rhombohedral La<sub>6</sub>IrO<sub>12</sub> in R-3 (+2.4% uniaxial strain along [0001]) was studied in HSE06 hybrid DFT, where its average lateral strain equals -0.661 %. Within r2SCAN meta-GGA, KAsF6 in R-3 (+3% uniaxial strain along [0001]) is found to have an average lateral strain of -0.598 %. tetragonal Si<sub>3</sub>Ge<sub>2</sub>Sn in I-4m2 (-1.2% uniaxial strain along [001]) was studied in r2SCAN meta-GGA, where its average lateral strain equals 0.341 %. ilmenite-type nickel titanate (-1.5% uniaxial strain along [0001]) was studied in HSE06 hybrid DFT (remark: not the ground state), where its average lateral strain equals 0.343 %. Zr2SnS2Se4 in P3m1 (-2.4% uniaxial strain along [11-20]) was studied in r2SCAN+D3(BJ), where its average lateral strain equals 0.517 %. tetragonal SRO in I4/mcm (+2% uniaxial strain along [001]) was studied in r2SCAN meta-GGA, where its average lateral strain equals -0.601 %. Within HSE06 hybrid DFT, AgGaO2 in I-42d (-2.4% uniaxial strain along [110]) is found to have an average lateral strain of 1.032 %. rhombohedral In<sub>3</sub>AlPAs<sub>3</sub> in R3m (+1.5% uniaxial strain along [1-100]) was studied in HSE06 hybrid DFT, where its average lateral strain equals -0.384 %. Within r2SCAN meta-GGA, tetragonal Ga<sub>2</sub>Te<sub>5</sub> (digallium pentatelluride) in I4/m (+2.4% uniaxial strain along [001]) is found to have an average lateral strain of -0.492 %. Within r2SCAN meta-GGA, hexagonal TiIrGe in P-6m2 (-0.75% uniaxial strain along [0001]) is found to have an average lateral strain of 0.097 %. rhombohedral CaPd<sub>2</sub>Sn in R-3m (+4.5% uniaxial strain along [1-100]) was studied in r2SCAN meta-GGA, where its average lateral strain equals -1.797 %. Within r2SCAN meta-GGA, wurtzite zinc telluride (+1.5% uniaxial strain along [11-20]) is found to have an average lateral strain of -0.414 %.